Simulation summary

| crystal | space group | method | remark | mixing enthalpy with respect to P-62m RbSe and P-62m RbTe [meV per atom] |
|---|---|---|---|---|
| Rb<sub>6</sub>Te<sub>5</sub>Se | P31m | PBEsol | doubtful: the cell and its end members may not have kept one structure | 2.815 |
| Rb<sub>6</sub>TeSe<sub>5</sub> | P31m | PBEsol | doubtful: the cell and its end members may not have kept one structure | 4.721 |